Computed values

harmonic transition-state theory on RPBE//rev-vdW-DF2 gives the reaction MoCp(CO)2(NO)* → Mo(CO)2(NO)* + (Cp)* on Mo(321) precovered with 10.8 NH per nm² (1.67 nm² cell) (remark: the barrier may be far too high, as the path may not begin at the reactant's lowest pose; only an estimate, as no saddle converged; may be too fast, as any rise to the separated fragments isn't counted) a log10 γ (reaction probability per gas-phase collision with the surface, no blocking by the layer, 300 °C) of -32.7.